First-principles data

Q: What does r²SCAN give for Sn at the Σ3 (112)[1-10] coherent twin boundary in bcc W (substituted for W, areal solute concentration 2.71 atoms/nm²)?
A: The nearest-neighbor Sn-W distance (shortest) is 2.76 Å, the Bader charge on the tin solute is -0.06 e and the increase in normal expansion over the pure, solute-free grain boundary is 0.05 Å.